Simulation summary

Compound	Space group	System	Method	Remark	Formation energy [eV]
Al4Ta2C5	C2/m	neutral missing Al atom (VAl) (4-fold site), 33-atom supercell, referenced to the pure elements	rev-vdW-DF2	doubtful: it includes the strain energy of another functional's geometry	4.4